First-principles data

crystal & case & method & remark & result \\
\hline
InGaZnO4 (amorphous) & In atom (with a share of the trapped electrons; neighbours O at 2.19, 2.33, 2.37 and 2.40 Å; nearest metal Zn at 2.68 Å; 2.04 Å from the defect) at an O vacancy holding one H (charge -1; as H on metal; the missing O was bonded to 1 In, 1 Ga and 2 Zn; nearest metals Ga at 2.0 Å, In at 2.1 Å, Zn at 2.3 Å, Zn at 2.4 Å and In at 3.6 Å) & LAK on r2SCAN geometries & such values missed their lab check, which had only other elements; a learned potential made the glass; it may ionize in a larger cell; metals trap two of the electrons, and in HSE06 such forms are almost never as stable as charge +1 & nuclear quadrupole interaction constant C_Q(¹¹⁵In) -331 MHz; EFG asymmetry parameter η 0.13 \\
NH3 adsorbate on non-crystalline SiO2 with an areal density of 4.1 Si-CH3 groups per nm² & molecularly adsorbed at 0.69 per nm² & ωB97M-V//r2SCAN+rVV10 & not checked against measurements; one small patch, and a learned potential made the glass & adsorption energy, defined as E(adsorbate/surface) − E(surface) − E(free adsorbate) -0.38 eV \\